Simulation summary

crystal	space group	case	theory	remark	N(E) within ~0.2 eV of E_F [states/eV per atom]
PdIn	P2₁3	(001) slab, 10.4 Å thick film	LDA	doubtful	0.347
PdCu₈	I4/mmm	(100) slab, 15.3 Å thick film	r2SCAN	doubtful	0.350